Simulation summary

La2AuAl7 (space group No. 99), neutral V(Au) defect, supercell size: 40 atoms, reference: pure elements by r²SCAN+SOC => defect formation energy 2.65 eV
In3AlAs2Sb2 (space group No. 25), neutral In(Sb) defect (next to 4 In), supercell size: 32 atoms by TM (remark: doubtful: the moment doesn't fit the electron count, so bands are partly filled on this k-mesh) => total magnetic moment per cell 0.511 Bohr magnetons, maximum atom-resolved spin moment 0.059 Bohr magnetons
LiCl (lithium chloride) (space group No. 136), (110) surface, 11.6-Å-thick slab by MACE-MPA-0 (machine-learned potential) => surface formation energy 0.60 J/m2
wurtzite magnesium selenide (space group No. 186) by r2SCAN => a-axis lattice constant 4.223 Å, lattice parameter c 6.812 Å [measured: a = 4.145, c = 6.723 Å (hexagonal)]
Cu2HgGeS2Te2 (110) surface (space group No. 42), 8.7-Å-thick slab by HSE06 (remark: doubtful: the cells may differ in a second way, such as a distortion that only some of them made, so their differences needn't come from the stated change) => calculated energy gap 0.34 eV
C40 chromium disilicide, Cu(Si) defect, 1/18 substitution by MACE-MPA-0 (machine-learned potential) => ΔE_sub 0.88 eV
In3GaAl2N4P2 (space group No. 5) by mBEEF (remark: doubtful: it includes the strain energy of another functional's geometry) => mixing energy relative to Ga2AlN2P and In2AlN2P in the Imm2 structure 11.08 meV atom⁻¹
MgRhSb (space group No. 216) by HSE06 => mean density of states in a window of roughly ±0.4 eV centred on E_F 0.482 states/eV per atom
CeIr2Sn2 (space group No. 129) by LDA => mean density of states in a window of roughly ±0.2 eV centred on E_F 1.915 states/eV per atom, DOS spin polarization near E_F 63.32 %, maximum atom-resolved spin moment 0.581 Bohr magnetons
HgPH3 (space group No. 11), 2D slab, 2-layer-thick film by HSE06 => calculated energy gap 2.63 eV
CaMg5Cu2 (010) surface (space group No. 71), 4.1-Å-thick slab by HSEsol => calculated energy gap 0.00 eV
Nb2TiMoC4 (space group I-4m2), (100) surface, 6.6 Å film by HSE06 => calculated energy gap 0.00 eV
Ag8Sn (space group No. 139) by r2SCAN => ρ 10.09 g cm⁻³, average nearest-neighbor distance 2.892 Å, a-axis lattice constant 8.891 Å, lattice parameter c 4.088 Å, average distance between Ag and its 12 nearest neighbours 2.936 Å
Zr3RuFe2 (101) surface (space group No. 123), 9.0-Å-thick slab by HISS => mean density of states in a window of roughly ±0.2 eV centred on E_F 0.392 states/eV per atom, DOS spin polarization near E_F 32.47 %, maximum atom-resolved spin moment 2.650 Bohr magnetons
La2RhPtP2 (space group P-6m2), (11-20) surface, 4.1 Å film by r2SCAN => calculated energy gap 0.00 eV
Hf2Mn3Ga (space group No. 166), neutral Ga(Hf) defect, supercell size: 24 atoms, reference: pure elements by r²SCAN-L (remark: doubtful: it includes the strain energy of another functional's geometry) => defect formation energy 0.83 eV